At the r2SCAN+rVV10 shifted to the HSE06 gap level, C10H8Cu2N8 (P21/c) shows a computed onset–gap separation (E_onset − E_gap) of 0.15 eV, an energy at which direct absorption first reaches 10 per micrometre of 2.67 eV, a linear absorption coefficient (direct transitions, 589 nm) of 7.2 per μm and an ideal solar conversion efficiency of a 0.5 micron thick PV cell without phonon-assisted absorption of 21.6 %. According to DFT (r2SCAN), Fe2NiAu (P4/mmm) has an interband part of Im ε(ω) at a photon energy of 3 eV of 13 and an interband part of Im ε(ω) at a photon energy of 5 eV of 4.6. At the DFT (r2SCAN) level, CdSO3-II shows a formation energy from the elements of -1.35 eV per atom. At the DFT (r2SCAN) level, Sc2HfP3 (C2/m) shows an average volume per atom of 18.4 A^3/atom. According to DFT (r2SCAN), Sc5ZrGa6 (Cmmm) has a Sc 3d electron count per atom (filled states) of 1.9, a centre of gravity of the occupied Sc 3d states with respect to the Fermi energy of -2.12 eV, a Zr 4d electron count per atom (filled states) of 3.2, a centre of gravity of the occupied Zr 4d states with respect to the Fermi energy of -2.22 eV, a Ga 4s electron count per atom (filled states) of 1.2 and a centre of gravity of the occupied Ga 4s states with respect to the Fermi energy of -6.94 eV. At the DFT (r2SCAN) level, AcMgAgP2 (P3m1) shows an energy above the ground-state hull of 0.0 meV atom⁻¹, an atomization energy per atom of 3.98 eV per atom, a theoretical density of 5.96 g/cm³ and an energy of formation including the spin-orbit interaction of -1.004 eV per atom. At the r2SCAN+U level, Y2NiF8 (C2/m) shows a mean Bader basin volume V_Bader of Y of 11.9 Å3, a mean Bader basin volume V_Bader of Ni of 8.6 Å3 and a mean Bader basin volume V_Bader of F of 13.8 Å3. At the DFT (r2SCAN) level, Y3PtZn3Ge2 (P-62m) shows a Fermi-level DOS including spin-orbit effects of 0.37 per eV per atom. At the r2SCAN+U shifted to the HSE06 gap level, LiMn3CrO8 (R3m) shows a computed onset–gap separation (E_onset − E_gap) of 0.03 eV, an energy at which direct absorption first reaches 10 per micrometre of 3.04 eV, a linear absorption coefficient (direct transitions, 589 nm) of 0.00 per μm and an ideal solar conversion efficiency of a 0.5 micron thick PV cell without phonon-assisted absorption of 10.2 %. According to DFT (r2SCAN), Sc2FeZn6 (C2/m) (remark: metallic, and in good metals electrons carry most of the heat) has a bulk modulus divided by modulus of rigidity of 3.35, a speed of longitudinal sound waves of 4.57 km/s, a S-wave velocity V_S of 2.11 km/s, an average sound speed v_avg of 2.38 km/s, a θ_D of 282 K and a glass limit of κ_lat of 0.77 W/m-K. At the DFT (r2SCAN) level, CaBi2ScO6 (R3) shows an effective density of states at the valence band edge at room temperature of 1.6e+20 cm⁻³, a valence-band separation E_v1 − E_v2 within the VBM spin channel of 0.45 eV and a depth of the opposite-spin valence-band top below the VBM of 0.25 eV. According to DFT (r2SCAN), SrMn2Pt3 (P6/mmm) has a formation energy from the elements of -0.73 eV per atom.